First-principles data

Within r²SCAN ΔSCF on r²SCAN+rVV10 geometries, a surface Ge atom (bonded to H and 2 Ge, and to F of the adsorbate; 1.6 Å below the adsorbate-free surface's top heavy atom) beside reacted F2 (split into 2 × F (on Ge)) on (2×1)-reconstructed Ge(100) surface with one Ge–OH and one Ge–H per dimer, all Ge–OH on the same side of the row (coverage 0.78 per nm²) (remark: a 3p hole stands in for the 3d one; other products may be lower) is found to have a core-level Ge 3d5/2 binding energy (from the vacuum level of the adsorbate-free surface, calibrated to one measured line) of 34.82 eV, a core-level Ge 3d5/2 binding-energy shift (relative to the substrate's own line) of 0.98 eV, an initial-state part of the Ge 3d5/2 shift (relative to the substrate's own line) of 0.44 eV and a final-state (screening) part of the Ge 3d5/2 shift (relative to the substrate's own line) of 0.54 eV.

A surface Ge atom (bonded to 3 Si, and to Hf of the adsorbate; 0.3 Å below the adsorbate-free surface's top heavy atom) beside intact adsorbed Hf(NMe2)4 on Si₀.₅Ge₀.₅(100)-p(2×2) (clean, asymmetric-dimer model) (coverage 0.82 per nm²) was studied in PBEsol ΔSCF on r²SCAN+rVV10 geometries (remark: its lab check passed, but had no case like this; one random arrangement of the alloy; a 3p hole stands in for the 3d one; a bond of the surface opens), where its core-level Ge 3d5/2 binding energy (from the vacuum level of the adsorbate-free surface, calibrated to one measured line) equals 33.32 eV and its core-level Ge 3d5/2 binding-energy shift (relative to the substrate's own line) equals -0.61 eV.